Simulation summary

formula  symmetry  case  functional  remark  result
LaAgPt2In2  Cccm  -  GGA-PBEsol  -  average DOS within approximately ±0.4 eV of the Fermi level 0.616 states/eV per atom; isotropic shear modulus μ (Hill approximation) 45.71 GPa; E_VRH 121.5 GPa; Poisson's ratio (Voigt–Reuss–Hill average) 0.329; longitudinal sound velocity vl (polycrystalline) 3.942 km s⁻¹; shear sound speed (polycrystalline) 1.992 km s⁻¹
ZnPbGeO4  Pmc21  -  r²SCAN  -  ρ 7.430 g cm⁻³; average nearest-neighbor distance 2.024 Å; lattice parameter along the a axis 3.421 Å; length of lattice vector b 9.158 Å; c-axis lattice parameter 5.838 Å; mean Zn-site bond distance (CN = 7) 2.543 Å
PtPbSeTe  Amm2  -  rVV10  -  average DOS within approximately ±0.4 eV of the Fermi level 0.558 states/eV per atom; maximum zone-centre phonon frequency ω_max of the modelled cell 187.9 cm^-1
Pt4TeS3Se4  Cm  -  LDA  -  average DOS within approximately ±0.4 eV of the Fermi level 0.229 states/eV per atom
AgPO3  C2/m  -  evGW0@r2SCAN  -  theoretical min. direct gap 2.441 eV
IrInS  Pmn21  -  GGA-PBEsol  -  atomic volume 18.0 Å³ per atom
NaCuC2  P4/mmm  +2% biaxial strain in the (110) plane, other dimensions held  GGA-PBEsol  doubtful  static dielectric constant 6.8
Ag2TlBiCl6  R3  +2% biaxial strain in the (0001) plane  r²SCAN  -  strain energy 1.882 meV atom⁻¹; mean in-plane stress (negative in compression) 0.536 GPa
MgYZn2Ga  I-4m2  -  r2SCAN+SOC  -  average DOS within approximately ±0.2 eV of the Fermi level 0.393 states/eV per atom
InAsO4  I-4  on the lattice of InPO4  HSE  -  theoretical electronic band gap 4.77 eV
BVO4  I41/amd  -  r²SCAN  -  heat of formation -2.38 eV/atom
LiAg3I4  I-42m  -  GGA-PBEsol  -  C13 24.04 GPa; C33 30.45 GPa; C44 8.49 GPa; Poisson's ratio (Voigt–Reuss–Hill average) 0.398; longitudinal sound velocity vl (polycrystalline) 2.540 km s⁻¹; shear sound speed (polycrystalline) 1.048 km s⁻¹